Simulation summary

At the RPBE//rev-vdW-DF2 level, Si(CH₃)₃/Ni(111) (remark: the same calculation in rev-vdW-DF2 missed its lab check) shows a reaction energy to form it from the gases CH₄, SiH₄ and H₂ of 1.09 eV.

According to rev-vdW-DF2, CH₃C(CH)NC(CH₃)(O)O/Cu(111) (remark: this method missed its lab check) has a formation energy referenced to gas-phase CH₄, NH₃, H₂O and H₂ of 6.89 eV.

At the optB88-vdW//rev-vdW-DF2 level, surface-bound BO on aluminum-terminated Al₃Ti(110) (remark: the same calculation in rev-vdW-DF2 missed its lab check) shows a reaction energy to form it from the gases BH₃, H₂O and H₂ of -1.94 eV.

According to RPBE, a monovacancy on the (310) surface of bcc tungsten (without surface reconstruction) (remark: not checked against measurements) has a bulk-referenced formation energy of 0.22 eV.

According to DFT-HSE06, a single O₂ molecule in an interstitial position in amorphous 1:1 Ga-Zn oxide (located by a void, where at net charge 0 it sits as triplet molecular O₂, one O free of metal bonds and the other forming a 2.39 Å Zn–O bond, electron chemical potential at the CBM, gaseous O₂ as reference state) (remark: a learned potential made the glass; not checked against measurements, and a related check on crystals missed; without dispersion; one site in one model) has a defect formation energy, q = 0 of 1.52 eV, a defect formation energy, q = -1 of 0.55 eV and a defect formation energy, q = -2 of -0.67 eV.

According to optB88-vdW//rev-vdW-DF2, NH/Mo(111) (remark: the same calculation in rev-vdW-DF2 missed its lab check) has a formation energy ΔE_f with respect to gaseous NH₃ and H₂ of -0.92 eV.

According to r2SCAN+rVV10//rev-vdW-DF2, cyclo[C(CH₃)(SiI₂)CHCHCHCH] adsorbate on the Si-terminated PtSi(011) facet (axes b < a < c) (remark: the same calculation in rev-vdW-DF2 missed its lab check) has a formation energy referenced to gas-phase CH₄, SiH₄, HI and H₂ of 2.81 eV.

According to HSE06 (relaxed in HSE06), interstitial Cl in amorphous InGaZnO₄ (cooling rate of 270 × 10¹² K/s) (relative to ½Cl₂ with E_F at the conduction band minimum, for a site whose q = -1 configuration is chloride, Cl bridging Zn at 2.36 Å and In at 2.70 Å) (remark: a learned potential made the glass; not checked against measurements; one site in one model; includes a lasting rearrangement of the glass) has a defect formation energy, q = -1 of -0.78 eV.

At the r2SCAN+rVV10//rev-vdW-DF2 level, surface-bound SiF₃ on silicon-terminated Mo₅Si₃(110) (remark: the same calculation in rev-vdW-DF2 missed its lab check) shows a reaction energy to form it from the gases HF, SiH₄ and H₂ of -5.01 eV.

According to optB88-vdW//rev-vdW-DF2, CH₂CHCCH₂/Rh(211) (remark: the same calculation in rev-vdW-DF2 missed its lab check) has a formation energy ΔE_f with respect to gaseous CH₄ and H₂ of 3.00 eV.

According to DFT-HSE06, interstitial O in amorphous In2O3 (at a site where it rests at charge 0 as a peroxide ion, with O bonded to In at 2.17 Å, In at 2.46 Å, In at 2.46 Å, and O bonded to In at 2.12 Å, In at 2.22 Å, Fermi level at the conduction band minimum, against ½O2) (remark: a learned potential made the glass; not checked against measurements, and a related check on crystals missed; one site in one model; includes a lasting rearrangement of the glass) has a defect formation energy, q = 0 of 0.90 eV and a defect formation energy, q = -2 of 0.20 eV.

At the r2SCAN+rVV10//rev-vdW-DF2 level, Ta(HI)NI adsorbed on N-terminated ε-TaN(10-11) (remark: the same calculation in rev-vdW-DF2 missed its lab check; some starts fell apart, so it may be short-lived) shows a ΔE_f [Ta(s), HI(g), NH₃(g), H₂(g) reference] of -4.17 eV.

According to RPBE//rev-vdW-DF2, CH₃NHCH₂CH₂ adsorbed on the Ni/Si termination of NiSi(111) (remark: the same calculation in rev-vdW-DF2 missed its lab check) has a reaction energy to form it from the gases CH₄, NH₃ and H₂ of 2.50 eV.

At the HISS level, O vacancy in the vicinity of the a-InGaZnO₄/a-Al₂O₃ interface (3.8 Å from interface 1 on the amorphous InGaZnO₄ side, bonded to 3 Ga atoms, E_F at the valence-band top of amorphous InGaZnO₄, relative to molecular O₂) (remark: one site in one model; not checked against measurements) shows a formation energy (q = 0) of 4.82 eV.

At the DFT-HSE06 level, an O vacancy near the interface of SiO₂ on Si-strained Si₀.₇₅Ge₀.₂₅(110) (depth 2.6 Å in a-SiO₂ from interface 2, 2-fold Si-coordinated site, E_F = E_V(Si₀.₇₅Ge₀.₂₅), O₂ molecule as reference) (remark: one site in one model; not checked against measurements) shows a formation energy (q = 0) of 5.03 eV.

According to RPBE//rev-vdW-DF2, SiH2I adsorbed on Si-terminated C49-TiSi2(021) (axes a < c < b) (remark: the same calculation in rev-vdW-DF2 missed its lab check) has a reaction energy to form it from the gases SiH₄, HI and H₂ of -1.01 eV.